Simulation summary

Q: What does optB88-vdW//rev-vdW-DF2 give for CH₃CH(CH₃)OH* → CH₃CH(CH₃)O* + H* on ethylbenzene-precovered Ru(0001) (1.3 molecules/nm²) (1.59 nm² cell, PhEt: ethylbenzene) (remark: the same calculation in rev-vdW-DF2 missed its lab check on clean surfaces' barriers; the clean surface's cell may differ in width)?
A: The transition-state destabilization relative to the clean surface, both energies referenced to the gas (positive = less stable) is -0.04 eV.